Calculated properties

r²SCAN+U+rVV10 predicts that Cu2LaO4 [C2/c, no. 15] has a volume per atom of 12 Å^3/atom. RPBE predicts that Cu4Pt6Ir5(0001) [P3m1, no. 156] has an E_ad of H using RPBE of -0.22 eV, a ΔE_OOH* (RPBE) of 4.16 eV and an E_ads(H) − E_ads(OOH) (RPBE) of -4.38 eV. DFT (r2SCAN) gives Ir2Ru4Pt3Cu3O24 [Immm, no. 71] a shear modulus of elasticity of 84 GPa and a Young's modulus of 226 GPa. r²SCAN+rVV10 predicts that Zn3MgPo4 [P-43m, no. 215] has an incompressibility of 41 GPa. DFT (r2SCAN) gives GaIr4Sc5 [P4/m, no. 83] an enthalpy of formation of -1.0 eV per atom. DFT (r2SCAN) gives NiBiF6 [P-1, no. 2] a shear modulus of elasticity of 21 GPa and a Young's modulus of 44 GPa. DFT (r2SCAN) predicts that Cr12V9Nb14Zr2CsSi6Te2 [P-6m2, no. 187] has an enthalpy of formation of -0.2 eV per atom. DD-RSH-CAM gives Sr2SF2 [P-3m1, no. 164] a theoretical DD-RSH-CAM band gap of 6.20 eV. hybrid DFT (HSE06) predicts that SrBaC3 [Cm, no. 8] has a theoretical band gap of 1.0 eV. DFT (r2SCAN) gives VMg2BiO6 [Cmcm, no. 63] a volume per atom of 13 Å^3/atom. DFT (r2SCAN) predicts that GdSi62P [R3m] (remark: the magnetic order is undecided) has a magnetic moment of 0.1 μB per atom. DFT (r2SCAN) gives the (10-14) surface of FeMoN2 [P63/mmc] a vacuum work function of 4.2 eV. DFT (r2SCAN) predicts that Co3Th3Sb4(211) [I-43d, no. 220] has a γ_surf of 1.1 J/m². RPBE gives CrAlFeO4(001) [P4122, no. 91] (remark: on (001), C next to Cr, O to Fe) an E_a(CO2(g) dissociative adsorption, RPBE) of 1.1 eV, a DFT-RPBE CO2 dissociation barrier relative to the adsorbed molecule of 1.18 eV, an E_TS for CO2 dissociation in RPBE of 1.10 eV and an E_ads(dissociated CO2, adjacent fragments, RPBE) of 0.98 eV. DFT (r2SCAN) predicts that TiMg26O27(100) [Fm-3m, no. 225] has a γ_surf of 1.1 J/m². DFT (r2SCAN) predicts that CsNb3O6 [R-3] has a saturation magnetisation μ_0M_s of 0.00 T. DFT (r2SCAN) gives MgSi5P2 [P-4m2] a mass density of 2.28 g/cm^3, a decomposition energy (negative if stable) of 62 meV per atom and a cohesive energy (E_coh) of 4.18 eV per atom. DFT (r2SCAN) predicts that the (10-13) surface of Mn2FeRh3 [P-3m1] has a vacuum work function of 4.3 eV. DFT (r2SCAN) predicts that ScMg7 [Fm-3m] (no spin) has a theoretical band gap of 0.0 eV. DFT (r2SCAN) gives the (211) surface of KBaScMoO6 [P4/nmm] a γ_surf of 1.0 J/m². DFT (r2SCAN) gives MoB2O6 [P-1, no. 2] a volume per atom of 12 Å^3/atom. DFT-PBEsol gives Ta20N19 [R-3m] (compare: mixture) a PBEsol equilibrium volume of 10.82 Å^3/atom and a PBEsol formation enthalpy ΔH_f at 0 K of -1.293 eV per atom. PBEsol, with faces that a learned potential relaxed and DFT didn't predicts that TiAlBiPbO6 [P42/m, no. 84] has a formation energy of a 5 nm nanoparticle from MLIP-relaxed slabs (no DFT relaxation) of -2.172 eV per atom. r²SCAN+rVV10 predicts that Ag3Pr3Sb4 [I-43d, no. 220] has a mass density of 7.97 g/cm^3 and a decomposition energy (negative if stable) of 65 meV per atom.